First-principles data

[rSCAN] Ca2CdAsSb(100) surface (space group Cmc21, no. 36), 8.8 Å slab: ionization potential = 3.87 eV
[HISS+SOC] RbKBi2O4(100) surface (space group C2, no. 5), 16.3 Å slab: ionization potential = 6.07 eV
[OFR2] Ta2Co3Ru (space group R-3m, no. 166) (remark: doubtful: it includes the strain energy of another functional's geometry): E_f = -0.18 eV/atom
[r2SCAN+D3(BJ)] AgCuAl4 (space group P3m1, no. 156): electronic DOS in a window of about ±0.4 eV centered on the Fermi energy = 0.298 states/eV per atom
[GGA-PBEsol] FeIr4Rh3(010) surface (space group C2/m, no. 12), 6.7 Å slab: calculated E_gap = 0.00 eV
[r²SCAN] HfFe2Ge (space group Fm-3m): orientationally averaged effective hole mass (harmonic average) = 0.328 m_e, G_H = 124.7 GPa, Young's modulus (Voigt–Reuss–Hill average) = 313.5 GPa, c11 = 387.7 GPa, c12 = 128.2 GPa
[r²SCAN] iridium trifluoride (IrF3) (space group R-3c, no. 167), (10-10) surface plane, 5.7 Å slab: calculated E_gap = 0.63 eV
[r2SCAN+rVV10+SOC] Pb2CdSe2Te(010) surface (space group Immm, no. 71), 6.1 Å slab: calculated E_gap = 0.78 eV